Calculated properties

| Compound | Space group | System | Method | Remark | Volume per atom [A^3/atom] |
|---|---|---|---|---|---|
| Ni$_3$InSn$_2$ | P6/mmm | biaxial ε$_∥$ = +1.5%, (0001) plane | SG4 | - | 17.1 |
| Ta$_4$GaZnC$_2$ | P$\bar{6}$m2 | - | DFT (PBEsol) | - | 14.0 |
| Sr$_2$TiRuO$_6$ | I4/m | at 20 GPa | DFT (PBEsol) | - | 10.8 |
| NbWNiAl$_3$ | R3m | - | optB88-vdW | - | 14.6 |
| HfPt$_2$SSe$_5$ | P3m1 | - | rVV10 | - | 22.9 |
| RaSnCl$_3$F$_3$ | P1 | - | r²SCAN+SOC | - | 24.5 |
| BaSrCdAs2 | Cmc21 | - | DFT (PBEsol) | - | 29.4 |
| Co2AgAl2 | Cm | - | r2SCAN meta-GGA | doubtful | 13.6 |